| Compound | Space group | System | Functional | Defect formation energy at mid-gap under the most favorable growth conditions [eV] | Interstitial formation energy at mid-gap (elemental reference) [eV] |
|---|---|---|---|---|---|
| tetragonal SnIn2ZnSb4 | I-42m, tetragonal | Se_i | the study of a defect (r2SCAN, against HSE06's band edges) | 2.19 | 0.89 |